We ran PBE0-D3(BJ)//ωB97X-D3(BJ) on the gas-phase reaction Mo(OH)3Cl + H2O → Mo(OH)4 + HCl (remark: the same calculation in ωB97M-V missed its lab check on transition metals' reaction enthalpies) and found that its ΔH of reaction at 298 K is 75.9 kJ mol⁻¹.

When one Kr atom in Y2Si2O7 (amorphous) (at one cell's bottleneck, in a ring of 4 Y, 1 Si and 5 O atoms, centred 1.51 Å from the nearest atom of the undisturbed glass, closest contact Kr to O 2.53 Å) is calculated with r2SCAN+rVV10 (remark: a learned potential made the glass; bonds of the glass change; counted from a lower form of the glass; a lower path may be missing), the distance covered in the barrier-crossing hop is 1.8 Å, the maximum displacement of any glass atom between the initial and final states of the hop is 1.8 Å, the hopping barrier for that one jump from its shallower minimum, using coarser settings is 0.60 eV and the E_TS − E(deeper site) for that single hop at coarser settings is 1.15 eV.

When an O atom (bonded to 2 In and 1 Zn; to 3 In and 1 Zn without the defect; 3.57 Å from the defect) at an O vacancy (charge 0; the missing O was bonded to 2 In and 1 Zn; nearest metals Zn at 1.3 Å, In at 2.1 Å, In at 2.2 Å, Ga at 2.9 Å and Ga at 3.0 Å) in a-InGaZnO (In:Ga:Zn = 2:1:3) is calculated with r²SCAN (remark: not checked against measurements; a learned potential made the glass; with the core hole its sign may differ), the initial-state O 1s core-level binding energy shift relative to the O average in the defect-free film is -0.25 eV and the initial-state O 1s core-level shift (CLS) from the same atom's binding energy in the pristine structure is -0.21 eV.

We ran optB86b-vdW on r2SCAN geometries on the In_Rh defect in AlRh [Pm-3m, no. 221] (rich limits set by the pure elements or spontaneous vacancies, ignoring other compounds) (remark: not checked against measurements; may not be converged with the cell's size) and found that its In impurity formation energy in the Rh-rich limit, referenced to bulk In is 4.26 eV and its In impurity formation energy in the Al-rich limit, referenced to bulk In is 2.53 eV.

We ran RPBE on rescaled rev-vdW-DF2 geometries on Ag substituting for one Ni atom at a depth of 1.4 Å in Al-terminated NiAl(100) (remark: the same calculation in rev-vdW-DF2 missed its lab check on pure metals; metastable, as a structure with a displaced host atom lies lower; reference state: run without spin, though it may be magnetic) and found that its solute segregation energy (zero at the corresponding site 4.3 Å deep, negative where this site is more stable) is -0.16 eV.

We ran HSE on O interstitial near the amorphous SiO2/amorphous InGaZnO4 interface (3.7 Å into the amorphous InGaZnO4 from interface 1, bonded to 1 O at charge +2, bonded to 2 Ga + 1 In at charge -2) (remark: one site in one model; its depth differs with its charge) and found that its net magnetic moment (spin only) in charge state +1 is 1 μ_B, its nearest-neighbour distance of the O atom (O–O), q = +1 is 1.306 Å, its IAO charge of the O atom, charge state +1 is -0.22 e and its highest Hirshfeld atomic spin density, on O, q = +1 is 0.59 μ_B.

When the reaction Ti(N(CH3)2)2Cl2* + Si* → Ti(N(CH3)2)2Cl* + SiCl* on Si/Ti-terminated Ti5Si3(0001) is calculated with optB88-vdW//rev-vdW-DF2 (remark: this method puts whole depositions too far uphill; the program warned about an electronic state), the ΔE of reaction with adsorbates at infinite separation is 0.17 eV.

We ran harmonic transition-state theory on r2SCAN+rVV10//rev-vdW-DF2 on the reaction Ru(MeCp)2* → Ru(cyclo[C(CH2)CHCHCHCH])(MeCp)* + H* on Ru(0001) precovered with 1.3 (MeCp) per nm² (1.59 nm² cell) (remark: the same calculation in rev-vdW-DF2 missed its lab check on clean surfaces' barriers; any barrier to entering the layer is left out; may be too fast, as any rise to the separated fragments isn't counted) and found that its log10(reaction probability per collision from the gas) at 300 °C, site blocking by the layer ignored is 0.0.

We ran HISS on interstitial F near the interface of amorphous Al2O3 on amorphous InGaZn4O7 (0.9 Å into the amorphous Al2O3 from interface 1, bonded to 1 Al + 1 Ga + 1 Zn at charge -1) (remark: one site in one model; shallow levels aren't counted) and found that its equilibrium charge state over the entire bandgap of amorphous InGaZn4O7 is -1 e.

When an O atom (bonded to 1 In and 2 Ga at 1.83 to 2.12 Å) in amorphous In-Ga-O with In:Ga = 1:2 (defect-free, quenched sample 6) is calculated with HSE06 on r2SCAN geometries (remark: such values missed their lab check; a learned potential made the glass), the ¹⁷O quadrupolar coupling constant C_Q is 5.03 MHz.

When gaseous PdCl2(tmeda) (name: dichloro(tetramethylethylenediamine)palladium) is calculated with ωB97X-D3(BJ), the net Hirshfeld charge on the Pd atom is 0.58 e, the q_Hirshfeld per Cl atom is -0.43 e and the Hirshfeld charge on the tetramethylethylenediamine ligand is 0.27 e.

When an F atom (in C5HF6O2; bonded to C; one of 6 alike) of reacted hexafluoroacetylacetone (enol) (split into C5HF6O2 (on Cu) and H (on O)) on bare Cu2O(111) surface (coverage 0.81 per nm²) is calculated with r2SCAN on r2SCAN+rVV10 geometries (remark: another termination may be more stable; the surface is metastable, as it has a lower form; includes a rearrangement of the slab; other products may be lower), the ground-state partial charge on F from Bader analysis is -0.66 e and the initial-state ΔBE(F 1s) range across like atoms (max − min) is 0.16 eV.

We ran r2SCAN+rVV10//rev-vdW-DF2 on Ir(MeCp)(cod) adsorbed on Ir(100) (cod: 1,5-cyclooctadiene) (remark: the same calculation in rev-vdW-DF2 missed its lab check on binding energies) and found that its harmonic ΔG_ads at 200 °C, 10 Pa is -0.74 eV, its harmonic ΔG_ads at 300 °C, 10 Pa is -0.45 eV and its harmonic ΔG_ads at 400 °C, 10 Pa is -0.17 eV.

When a bilayer of MoSiGeN4 (N-Si-N-Mo-N-Ge-N from the bottom) on MoSi2N4 in AbBcBbA CbBaBbC stacking (sites lettered from the bottom, anions in capitals, strained to a common lattice) is calculated with DFT-LDA (remark: not checked against measurements), the VBM energy with the top-side vacuum level set to zero is -6.002 eV and the E_C − E_vac,top is -4.490 eV.

When the H_O defect in alpha-Al2O3 (charge -1, H relaxed off the site, like an interstitial beside a vacancy) is calculated with r2SCAN + T-matrix (remark: not checked against measurements; the defect's scattering is probably a little low; a charged defect's resonance can depend on the cell's size), the ν_res, lowest resonant scattering frequency of phonons, sharp or broad, from phase shifts is 4.0 THz.

When perovskite SrZrO3:Sn (6 Sn_Zr per 8 f.u.) (one quasi-random cell, stress-free, space group P21/m, pseudocubic axes a ≤ b ≤ c, single domain at 0 K and fixed strain) is calculated with DFT-LDA (remark: the same calculation in r2SCAN+rVV10 missed its lab check), the minimum principal static relative permittivity is 16.7, the second-largest principal static dielectric constant is 18.8 and the max. principal static k-value is 19.8.